Calculated properties

## O_i near the a-Al2O3/bixbyite In2O3(001) interface, in amorphous Al2O3, 1.9 Å away from interface 2, relaxed coordination 2 × Al + 1 × In in charge state +2 and 4 × Al in charge state -2
HSE06 results
remark: one site in one model; the defect moves or rebonds away from this site; its depth differs with its charge; this method missed its lab check
charge-transition level (+1/0) above the valence band edge of bixbyite In2O3: 1.06 eV
transition level below conduction band of bixbyite In2O3 (+1/0): 1.54 eV
(+1/0) charge transition level above the a-Al2O3 VBM: 0.67 eV
(+1/0) charge transition level below the CBM of amorphous Al2O3: 4.77 eV